Within transition-state theory on HSE06-D3(BJ)//r2SCAN+rVV10 with a ωB97M-V cluster correction, the etch step (*O)SiF3 + CHF3(g) → *OCHF2 + SiF4(g) (CHF3 breaking the last Si-O back bond; once the site has reacted with 2 HF) on α-cristobalite SiO2(101) surface with 4.9 single silanols/nm² (1.63 nm² surface cell) (remark: r2SCAN+rVV10 missed its lab check on barriers) is found to have a log10 of the rate of crossing the barrier in s⁻¹ (from the gas at 1 Torr, per free site, 25 °C) of -39.5, a log10 of the rate of crossing the barrier in s⁻¹ (from the gas at 1 Torr, per free site, 250 °C) of -22.7, a log10 of the rate of crossing the barrier in s⁻¹ (from the gas at 1 Torr, per free site, 600 °C) of -13.5, a log10 of the rate constant of crossing the barrier in s⁻¹ (from the adsorbed state, 25 °C) of -33.0, a log10 of the rate constant of crossing the barrier in s⁻¹ (from the adsorbed state, 250 °C) of -14.6 and a log10 of the rate constant of crossing the barrier in s⁻¹ (from the adsorbed state, 600 °C) of -4.8.